{"compound": "YScIr", "space_group": "Pnma", "method": "PET-OMAD-S (machine-learned potential)", "remark": "doubtful: it relaxed to a cell whose proportions differ from the given one's by over 8%; without LO-TO splitting", "highest Γ-point phonon frequency [cm-1]": 239}
{"compound": "Hf5Ta2C7", "space_group": "P-1, triclinic", "system": "neutral B at an interstitial site, 28-atom host supercell, chemical potentials taken from the elemental phases", "method": "hybrid DFT (HSE06)", "remark": "doubtful: it includes the strain energy of another functional's geometry", "defect formation enthalpy ΔHf [eV]": 3.79}
{"compound": "Ga2SeS4", "space_group": "I4/m", "method": "DFT-LDA", "remark": "doubtful: it includes the strain energy of another functional's geometry", "E_mix (ref. Ga2Se5 and Ga2S5, both I4/m) [meV/atom]": -42.47}
{"compound": "WCuAl(0001) surface", "space_group": "P3112, trigonal", "system": "10.6 Å slab", "method": "r2SCAN+SOC", "electron work function [eV]": 4.55}